First-principles data

Compound, Space group, Method, Result
La2Y3Ge4, P21/c, DFT (r2SCAN), 4s-projected electron count per Ge site in the occupied bands 1.4; centre of gravity of the occupied Ge 4s states with respect to the Fermi energy -7.98 eV; 4p-projected electron count per Ge site in the occupied bands 3.1; centre of gravity of the occupied Ge 4p states with respect to the Fermi energy -1.82 eV
CaIrZnGe2, I-4m2, DFT (r2SCAN), G 37.8 GPa; Young's modulus 101 GPa; Poisson's coefficient ν 0.33; mass density 8.10 g/cm³; incompressibility K 98.2 GPa; universal anisotropy 0.45
Cs2NaAsCl6, "Fm-3m, No. 225", r2SCAN+rVV10, EFG tensor eigenvalue V_zz for Cs 0.00 ×10²¹ V/m²; EFG tensor eigenvalue V_zz for Na 0.00 ×10²¹ V/m²; EFG tensor eigenvalue V_zz for As 0.00 ×10²¹ V/m²; EFG tensor eigenvalue V_zz for Cl 13.5 ×10²¹ V/m²; η_Q(Cl) 0.00; magnitude of the Cl quadrupole coupling constant 26.8 MHz
La6InSb2Te3, C2/m, r2SCAN+rVV10, 5s-projected electron count per Te site in the occupied bands 1.6; centre of gravity of the occupied Te 5s states with respect to the Fermi energy -11.92 eV; 5p-projected electron count per Te site in the occupied bands 4.4; centre of gravity of the occupied Te 5p states with respect to the Fermi energy -3.68 eV
BaHgPaCl6, "P-31c, No. 163", r2SCAN+rVV10, 5p-projected electron count per Ba site in the occupied bands 6.0; Ba 5p-band center vs. VBM (occupied states) -13.61 eV; 5d-projected electron count per Hg site in the occupied bands 10; Hg 5d-band center vs. VBM (occupied states) -4.90 eV; 6d-projected electron count per Pa site in the occupied bands 2.1; 5f-projected electron count per Pa site in the occupied bands 1.8
Ba4MnTa3O12, "Im-3m, No. 229", r2SCAN+U, magnitude of the spin contribution to the manganese magnetic moment in the presence of SOC 4.21 Bohr magnetons; total spin magnetization with SOC 4.13 μB per formula unit
Sr3Rh7Cu2, "R-3m, No. 166", DFT (r2SCAN), G 47.5 GPa; Young's modulus 127 GPa; Poisson's coefficient ν 0.33; mass density 8.63 g/cm³; incompressibility K 126 GPa; universal anisotropy 0.13
FeRuRhGa, "F-43m, No. 216", r2SCAN with spin–orbit coupling, spin magnetization 0.91 T